## magnesium metasilicate (C2/m)
PBE results
lattice parameter a: 12.81 Å
unit-cell parameter b: 2.919 Å
unit-cell edge length c: 5.635 Å
density: 3.212 g cm⁻³
average nearest-neighbor distance: 1.711 Å
β angle of the conventional unit cell: 99.96 deg
experiment: MgSiO3 (enstatite, Pbca): density = 3.19 g/cm³ (initial density before shock)

## Ti3AlC2 (P63/mmc), N substituting for C, 1 in 16
PBE results
lattice parameter a: 3.077 Å
unit-cell edge length c: 18.61 Å
average distance from the impurity site to the 6 nearest atoms: 2.127 Å
volume change per atom: -0.419 %

## ordered W0.25Mo0.75S1.5Se0.5 (P3m1), arsenic-on-selenium substitution (next to 3 W), substitution level 1/6
PBE+D3(BJ) results
lattice parameter a: 3.184 Å
unit-cell edge length c: 24.30 Å
average distance from the impurity site to the 3 nearest atoms: 2.542 Å
volume change per atom: -0.505 %

## iridium triantimonide (Im-3), palladium-on-iridium substitution, substitution level 1/8
r2SCAN results
lattice parameter a: 9.356 Å
average distance from the impurity site to the 6 nearest atoms: 2.673 Å
volume change per atom: 0.912 %